First-principles data

At the r²SCAN level, the Ca-Ag-Zn-In compound CaAg2ZnIn (Imm2) shows an average volume per atom of 21.8 Å³ per atom.

According to r²SCAN, LuCd2SbO6 (R3) has an average volume per atom of 12.9 Å³ per atom.